First-principles data

With DFT-r2SCAN, we obtain for a film, in (110) orientation, of Ti3Co2Cu (approx. thickness 8 Å, Ir instead of the outermost Co) a magnetic moment of 0.17 μ_B/atom.
With MS0, we obtain for LaCmCl6 (space group P-6) a magnetic moment of 0.88 μ_B/atom.
Calculations on a 2D slab of MnS2O6F2 (manganese(II) fluorosulfate) (space group P-3) (1-layer slab) with LDA+U yield a magnetic moment of 0.45 μ_B/atom.
Calculations on a Zr6FeCo5(010) slab (space group Cmmm) (13.3 Å thin film) with BEEF-vdW yield a magnetic moment of 0.21 μ_B/atom.
Calculations on the (101) surface of Sr3Co2O4Cl2 (space group I4/mmm) (11.4 Å film) with DFT-r2SCAN yield a magnetic moment of 0.46 μ_B/atom.
With DFT-r2SCAN, we obtain for FePt2Au3 (space group Cm) a magnetic moment of 0.61 μ_B/atom.
Calculations on the (11-20) surface of La2ZnVO6 (space group R-3) (5.6 Å film) with DFT-HSE06 yield a magnetic moment of 0.10 μ_B/atom.
With DFT-HSE06, we obtain for a ReCr2O6(100) slab (space group P42/mnm) (6.7 Å thin film) a magnetic moment of 0.70 μ_B/atom.
With DFT-r2SCAN, we obtain for a (0001) film of Fe2Al (about 10 Å thick ({111} on the underlying cubic axes)) a magnetic moment of 1.55 μ_B/atom.
With DFT-HSE06, we obtain for a Cr2Ta2C3(001) slab (space group C2/m) (9.7 Å thin film) a magnetic moment of 0.57 μ_B/atom.
Calculations on a MnCo4(110) slab (space group I4/m) (7.7 Å thin film) with DFT-PBEsol yield a magnetic moment of 1.78 μ_B/atom.
Calculations on a 2D slab of Cr2Te2BrI (space group Pmm2) (2L) with HSE06+D3(BJ) yield a magnetic moment of 1.01 μ_B/atom.